Simulation summary

Formula	Space group	Case	Functional	Remark	Result
In2PSb	P-1	-	PBEsol	-	N(E) within ~0.4 eV of EF 0.328 states/eV per atom
TaMoCuAl8	Cm	neutral Al vacancy (next to 8 Al, 2 Mo and 2 Ta), 33-atom cell	r2SCAN+SOC	doubtful: the average over energy may be far from the value at the Fermi level itself, and can even change the other way	N(E) within ~0.4 eV of EF 0.296 states/eV per atom
Y3CuAl3	P-1	-	BEEF-vdW	-	N(E) within ~0.4 eV of EF 0.873 states/eV per atom
VCo₃	R3̄m	-	PBEsol	-	N(E) within ~0.4 eV of EF 1.043 states/eV per atom
Ta₁₂Ag₂Ir₁₃	Fmm2	middle pair	HSE06	-	N(E) within ~0.4 eV of EF 0.525 states/eV per atom
SrZnSn₂	P2₁/m	Ga_{Zn}, 12.5% Ga doping	PBEsol	-	N(E) within ~0.4 eV of EF 0.262 states/eV per atom
GeSi3C3Sn	Amm2	B substituting for C (4-fold site), 1 in 12	r²SCAN	-	N(E) within ~0.4 eV of EF 0.060 states/eV per atom
hexagonal Ta₂N	P3̄1m	-	r²SCAN	-	N(E) within ~0.4 eV of EF 0.348 states/eV per atom
CrIr₃	Pm3̄m	-	LDA	doubtful: the average over energy may be far from the value at the Fermi level itself, and can even change the other way	N(E) within ~0.4 eV of EF 0.798 states/eV per atom; DOS spin polarization near EF 32.01 %
L12 TiIr₃	-	Ta_{Ti}, substitution level 1/8	HSE06	-	N(E) within ~0.4 eV of EF 0.488 states/eV per atom
Ta₂VW₃	P4/mmm	neutral Vac_{W} (14-fold site), 24 atoms/cell	optB88-vdW	-	N(E) within ~0.4 eV of EF 0.883 states/eV per atom
B20 PtAl	P2₁3	-	HSE03+SOC	-	N(E) within ~0.4 eV of EF 0.192 states/eV per atom
Nb₄InGaB₂	P6̄m2	neutral Ga_{In}, 32 atoms/cell	r2SCAN+D3(BJ)-ATM	-	N(E) within ~0.4 eV of EF 0.303 states/eV per atom
Hf₂Ge	I4/mcm	Be_{Ge}, substitution level 1/8	rev-vdW-DF2	-	N(E) within ~0.4 eV of EF 0.618 states/eV per atom
Cr₃FeB₂	Fmm2	-	PBEsol	-	N(E) within ~0.4 eV of EF 0.819 states/eV per atom; DOS spin polarization near EF -6.10 %; largest local magnetic moment (spin contribution) 0.427 Bohr magnetons
Ag₄Cu₅	C2/m	-	WC	-	N(E) within ~0.4 eV of EF 0.284 states/eV per atom
Si₄C₃Ge	Pmm2	-	r²SCAN	-	N(E) within ~0.4 eV of EF 0.097 states/eV per atom
Y₂PdSe	R3̄m	Te_{Se}, substitution level 1/7	PBEsol	-	N(E) within ~0.4 eV of EF 0.637 states/eV per atom
LaAl₂C₂	P3̄m1	neutral V_{La}, 30 atoms/cell	r²SCAN	-	N(E) within ~0.4 eV of EF 0.174 states/eV per atom
Sc₂IrPtIn₄	Amm2	neutral V_{Sc} (next to 2 Ir), 24 atoms/cell	PBEsol	-	N(E) within ~0.4 eV of EF 0.515 states/eV per atom
Yb₂CdS₄	I4₁/amd	Bi_{Cd}, substitution level 1/4	LDA	doubtful	N(E) within ~0.4 eV of EF 0.150 states/eV per atom
PdNi7Ge4	Pm	Fe substituting for Ni (site 2 of 7), 1 in 14	r2SCAN+rVV10	-	N(E) within ~0.4 eV of EF 0.470 states/eV per atom
Ba₄Au₃Zn	Pmm2	-	AM05	-	N(E) within ~0.4 eV of EF 0.660 states/eV per atom
CaNb₂Ru₃	P4/mmm	Mo_{Nb}, substitution level 1/8	HISS	-	N(E) within ~0.4 eV of EF 0.547 states/eV per atom